We ran SCAN+rVV10 on Sr2CuPdAl6 (Amm2) and found that its volume per atom is 20.2 Å^3/atom.
We ran PBEsol on Cs2 Pb2 Se4 Sr1 (C2/m, no. 12) (remark: without LO-TO splitting) and found that its top zone-centre optical mode is 176 1/cm.
When Al1 Au1 (P4/nmm, no. 129) is calculated with r2SCAN+SOC, the volume per atom is 16.6 Å^3/atom.
We ran HSE06 on Ba2 H2 Se1 (Fmmm, no. 69) and found that its theoretical band gap E_g is 3.01 eV.
We ran LDA on In3 Ir2 Zr3 (P-62m, no. 189) and found that its electronic DOS in a window of about ±0.2 eV centered on the Fermi energy is 0.356 states/eV per atom.
When VCr7 (Pm-3) is calculated with PBEsol, the electronic DOS in a window of about ±0.4 eV centered on the Fermi energy is 0.854 states/eV per atom, the Hill shear modulus is 108.5 GPa, the E_VRH is 286.2 GPa, the maximum phonon frequency at Γ (simulation cell) is 345.5 1/cm, the alloy formation energy referenced to the Pm-3n phases of chromium and vanadium is 10.14 meV per atom and the Voigt-Reuss-Hill Poisson ratio ν_VRH is 0.319.
We ran SCAN0 on Cl1 F5 Si2 (I4mm, no. 107) and found that its theoretical lowest direct band-gap energy E_dir is 6.574 eV.
We ran r2SCAN on N2 Nb3 (R-3c, no. 167) and found that its phonon-limited in-plane resistivity ρ_ab at 300 K is 49.37 μΩ-cm, its c-axis electron-phonon resistivity at 300 K is 43.91 μΩ-cm, its electron-phonon coupling constant λ is 0.715 and its electron mean free path λ (300 K) is 2.923 nm.
We ran PET-OMat-S+D3(BJ) (machine-learned potential) on S3 Se1 Si2 (P-3m1, no. 164) and found that its bulk modulus B_0 is 42 GPa.
We ran r2SCAN on As5 B2 In3 (Imm2, no. 44) and found that its volume per atom is 21.7 Å^3/atom.
We ran PBEsol on Co1 Fe1 Mn1 Ni1 (I-4m2, no. 119) (remark: doubtful) and found that its lattice parameter a is 3.457 Å, its c-axis lattice parameter is 7.080 Å, its density ρ is 8.966 g cm⁻³, its average distance from each atom to its closest neighbor is 2.444 Å, its average distance between Mn and its 12 nearest neighbours is 2.464 Å and its average distance between Fe and its 12 nearest neighbours is 2.464 Å.
When Ge1 La2 Mo1 O8 (I-4, no. 82) (+2.4% biaxial (001) strain at constant perpendicular cell length) is calculated with HSE06, the theoretical lowest direct band-gap energy E_dir is 3.950 eV.